First-principles data

## LiLaSb2 (P4/nmm)
DFT (PBEsol) results
phonon-limited resistivity at 300 K: 30.0 μΩ cm

## hexagonal LiCaPb (P-6m2)
r2SCAN meta-GGA results
phonon-limited resistivity at 300 K: 53.6 μΩ cm

## Li2CuSi2 (I41/amd)
r2SCAN meta-GGA results
phonon-limited resistivity at 300 K: 11.6 μΩ cm

## SrInSn (P63mc)
DFT (PBEsol) results
phonon-limited resistivity at 300 K: 89.3 μΩ cm